Simulation summary

When a Ga atom (bonded to 4 O; 3.70 Å from the defect) at an O vacancy (charge +2; the missing O was bonded to 1 In, 1 Ga and 2 Zn; nearest metals Ga at 1.9 Å, Zn at 2.3 Å, Zn at 2.3 Å, In at 2.8 Å and Zn at 3.4 Å) in In-Ga-Zn oxide (amorphous, 1:3:2 metal atomic ratio) is calculated with LAK on r²SCAN geometries (remark: such values missed their lab check; a learned potential made the glass), the NQCC C_Q for Ga-71 is 23.5 MHz.

When a Ga atom (bonded to 4 O; 3.93 Å from the defect) at an O vacancy holding one H (charge +1; as H on metal; the missing O was bonded to 3 Ga; nearest metals Ga at 1.6 Å, Ga at 2.8 Å, Ga at 3.0 Å, Ga at 3.1 Å and Ga at 3.3 Å) in Ga₂O₃ in the amorphous phase is calculated with DFT-r2SCAN (remark: such values missed their lab check; a learned potential made the glass), the NQCC C_Q for Ga-71 is 15.4 MHz and the quadrupole asymmetry parameter η is 0.75.

We ran LAK on r²SCAN geometries on a Ga atom (bonded to 5 O; 2.98 Å from the defect) at interstitial H (charge -1; as H on metal; nearest metals Ga at 1.6 Å, In at 2.1 Å, Ga at 3.0 Å, Ga at 3.1 Å and Ga at 3.4 Å) in amorphous In-Ga-O with In:Ga = 2:1 (remark: such values missed their lab check; a learned potential made the glass; usually not the lowest form at this charge) and found that its NQCC C_Q for Ga-71 is 11.3 MHz.

When a Ga atom (bonded to 5 O at 1.87 to 1.99 Å) in amorphous Ga-Zn-O with Ga:Zn = 5:1 (defect-free quenched configuration #5) is calculated with DFT-r2SCAN (remark: such values missed their lab check; a learned potential made the glass), the NQCC C_Q for Ga-71 is 22.2 MHz and the quadrupole asymmetry parameter η is 0.16.

We ran HSE06 on r²SCAN geometries on a Ga atom (bonded to 5 O; 3.07 Å from the defect) at an O vacancy (charge +2; the missing O was bonded to 1 In and 2 Ga; nearest metals Ga at 2.0 Å, In at 2.0 Å, Ga at 3.0 Å, Ga at 3.1 Å and Ga at 3.5 Å) in amorphous In-Ga-Zn oxide (In:Ga:Zn = 2:3:1) (remark: such values missed their lab check; a learned potential made the glass) and found that its NQCC C_Q for Ga-71 is -12.2 MHz.

When a Ga atom (bonded to 6 O; 3.08 Å from the defect) at interstitial H (charge -1; as a hydroxyl; nearest metals Ga at 2.5 Å, In at 2.7 Å, Ga at 2.7 Å, In at 2.9 Å and Ga at 3.1 Å) in In-Ga-Zn oxide (amorphous, 3:1:1 metal atomic ratio) is calculated with DFT-r2SCAN (remark: such values missed their lab check; a learned potential made the glass; it may ionize in a larger cell; metals trap two of the electrons, and in HSE06 such forms are almost never as stable as charge +1; includes a lasting rearrangement of the glass), the NQCC C_Q for Ga-71 is 10.0 MHz and the quadrupole asymmetry parameter η is 0.40.

When a Ga atom (bonded to 4 O; to 5 O without the defect; 2.55 Å from the defect) at an O vacancy (charge 0; the missing O was bonded to 2 In and 2 Ga; nearest metals Ga at 1.5 Å, In at 1.8 Å, In at 2.2 Å, Ga at 2.5 Å and Ga at 3.7 Å) in amorphous In-Ga oxide (In:Ga = 1:2) is calculated with LAK on r²SCAN geometries (remark: such values missed their lab check; a learned potential made the glass), the NQCC C_Q for Ga-71 is 23.6 MHz.

We ran LAK on r²SCAN geometries on a Ga atom (bonded to 4 O; 3.57 Å from the defect) at interstitial H (charge -1; as H on metal; nearest metals Ga at 1.6 Å, Ga at 2.0 Å, Ga at 2.5 Å, Ga at 3.1 Å and Zn at 3.4 Å) in amorphous Ga-Zn-O with Ga:Zn = 2:1 (remark: such values missed their lab check; a learned potential made the glass; usually not the lowest form at this charge) and found that its NQCC C_Q for Ga-71 is 22.8 MHz.

We ran HSE06 on r²SCAN geometries on a Ga atom (bonded to 5 O; 2.81 Å from the defect) at an O vacancy (charge +2; the missing O was bonded to 1 In and 2 Ga; nearest metals Ga at 2.6 Å, In at 2.6 Å, Ga at 2.8 Å, Ga at 3.0 Å and Ga at 3.2 Å) in In-Ga-Zn oxide (amorphous, 1:4:1 metal atomic ratio) (remark: such values missed their lab check; a learned potential made the glass) and found that its NQCC C_Q for Ga-71 is -17.4 MHz.

We ran HSE06 on r²SCAN geometries on a Ga atom (bonded to 5 O; 3.16 Å from the defect) at interstitial H (charge -1; as H on metal; nearest metals Zn at 1.6 Å, Zn at 1.7 Å, Ga at 3.2 Å, Ga at 3.2 Å and Ga at 3.5 Å) in amorphous Ga-Zn oxide (Ga:Zn = 1:1) (remark: such values missed their lab check; a learned potential made the glass; usually not the lowest form at this charge; includes a lasting rearrangement of the glass) and found that its NQCC C_Q for Ga-71 is 21.5 MHz.

We ran LAK on r²SCAN geometries on a Ga atom (bonded to 4 O; 2.94 Å from the defect) at an O vacancy holding two H (charge +2; as one H on metal and a hydroxyl; the missing O was bonded to 3 In and 1 Zn; nearest metals Zn at 1.9 Å, In at 2.1 Å, In at 2.2 Å, Ga at 3.7 Å and In at 3.8 Å) in In-Ga-Zn oxide (amorphous, 2:1:2 metal atomic ratio) (remark: such values missed their lab check; a learned potential made the glass) and found that its NQCC C_Q for Ga-71 is -10.4 MHz.

When a Ga atom (bonded to 4 O; 3.43 Å from the defect) at interstitial H (charge -1; as a hydroxyl; nearest metals Ga at 2.5 Å, In at 2.6 Å, Zn at 2.6 Å, Zn at 3.0 Å and In at 3.1 Å) in In-Ga-Zn oxide (amorphous, 3:2:1 metal atomic ratio) is calculated with DFT-r2SCAN (remark: such values missed their lab check; a learned potential made the glass; it may ionize in a larger cell; metals trap two of the electrons, and in HSE06 such forms are almost never as stable as charge +1; includes a lasting rearrangement of the glass), the NQCC C_Q for Ga-71 is -11.1 MHz and the quadrupole asymmetry parameter η is 0.41.

When a Ga atom (neighbours O at 1.84, 1.86 and 1.89 Å; H at 1.56 Å; nearest metal Zn at 2.77 Å; 1.56 Å from the defect) at an O vacancy with one H 3.8 Å away (charge -1; as H on metal; the missing O was bonded to 2 Ga and 1 Zn; the metals nearest to the vacant site are Zn at 1.7 Å, Ga at 1.8 Å, Zn at 2.1 Å, Zn at 2.4 Å and Zn at 2.8 Å) in amorphous Ga-Zn-O with Ga:Zn = 1:2 is calculated with DFT-r2SCAN (remark: such values missed their lab check; a learned potential made the glass; metals trap two of the electrons, and in HSE06 such forms are almost never as stable as charge +1; the sign means little, as η is near 1), the NQCC C_Q for Ga-71 is 25.1 MHz and the quadrupole asymmetry parameter η is 0.90.

When a Ga atom (bonded to 4 O at 1.81 to 1.95 Å) in amorphous In-Ga-O with In:Ga = 1:5 (defect-free quenched configuration #8) is calculated with HSE06 on r²SCAN geometries (remark: such values missed their lab check; a learned potential made the glass), the NQCC C_Q for Ga-71 is 20.3 MHz.

When a Ga atom (bonded to 4 O; 2.88 Å from the defect) at an O vacancy with one H 2.8 Å away (charge -1; as H on metal; the missing O was bonded to 2 In, 1 Ga and 1 Zn; the metals nearest to the vacant site are In at 1.5 Å, In at 2.1 Å, Zn at 2.2 Å, Ga at 2.2 Å and Ga at 3.4 Å) in amorphous In-Ga-Zn oxide (In:Ga:Zn = 3:1:2) is calculated with HSE06 on r²SCAN geometries (remark: such values missed their lab check; a learned potential made the glass; metals trap two of the electrons, and in HSE06 such forms are almost never as stable as charge +1), the NQCC C_Q for Ga-71 is 34.5 MHz.

When a Ga atom (bonded to 4 O; 3.23 Å from the defect) at an O vacancy (charge +2; the missing O was bonded to 1 In and 2 Ga; nearest metals Ga at 2.0 Å, In at 2.4 Å, Ga at 3.0 Å, Ga at 3.1 Å and Ga at 3.2 Å) in In-Ga-Zn oxide (amorphous, 1:2:1 metal atomic ratio) is calculated with LAK on r²SCAN geometries (remark: such values missed their lab check; a learned potential made the glass), the NQCC C_Q for Ga-71 is 13.2 MHz.

When a Ga atom (with a share of the trapped electrons; neighbours O at 1.85, 1.95, 1.95 and 2.12 Å; nearest metal In at 2.74 Å; 1.94 Å from the defect) at an O vacancy with one H 2.4 Å away (charge -1; as H on metal; the missing O was bonded to 2 In, 1 Ga and 1 Zn; the metals nearest to the vacant site are In at 1.7 Å, Ga at 1.9 Å, Zn at 2.3 Å, In at 2.6 Å and Zn at 3.4 Å) in In-Ga-Zn oxide (amorphous, 1:3:6 metal atomic ratio) is calculated with LAK on r²SCAN geometries (remark: such values missed their lab check; a learned potential made the glass; it may ionize in a larger cell; metals trap two of the electrons, and in HSE06 such forms are almost never as stable as charge +1), the NQCC C_Q for Ga-71 is -11.8 MHz and the quadrupole asymmetry parameter η is 0.30.

We ran HSE06 on r²SCAN geometries on a Ga atom (bonded to 4 O at 1.82 to 1.92 Å) in In-Ga-Zn oxide (amorphous, 2:1:3 metal atomic ratio) (defect-free quenched configuration #7) (remark: such values missed their lab check; a learned potential made the glass) and found that its NQCC C_Q for Ga-71 is 21.8 MHz.

When a Ga atom (bonded to 5 O; 3.35 Å from the defect) at interstitial H (charge +1; as a hydroxyl; nearest metals Ga at 2.4 Å, Zn at 2.5 Å, Ga at 3.2 Å, Ga at 3.3 Å and In at 3.4 Å) in non-crystalline InGaZnO₄ formed by cooling at 270 kelvin per picosecond is calculated with DFT-r2SCAN (remark: such values missed their lab check; a learned potential made the glass; the sign means little, as η is near 1), the NQCC C_Q for Ga-71 is -19.6 MHz and the quadrupole asymmetry parameter η is 1.

We ran HSE06 on r²SCAN geometries on a Ga atom (bonded to 4 O; 3.17 Å from the defect) at interstitial H (charge -1; as H on metal; nearest metals In at 2.0 Å, In at 2.0 Å, Zn at 2.6 Å, Zn at 3.0 Å and Ga at 3.2 Å) in In-Ga-Zn oxide (amorphous, 5:1:3 metal atomic ratio) (remark: such values missed their lab check; a learned potential made the glass; usually not the lowest form at this charge) and found that its NQCC C_Q for Ga-71 is 23.6 MHz.